First-principles data

formula & space group & functional & mean interatomic distance between palladium and its 4 nearest neighbouring atoms [Å] \\
\hline
Na2PdF4 & P21/c, monoclinic & DFT (r2SCAN) & 1.981 \\
Pd3PtS4 & Fmmm & DFT (r2SCAN) & 2.331 \\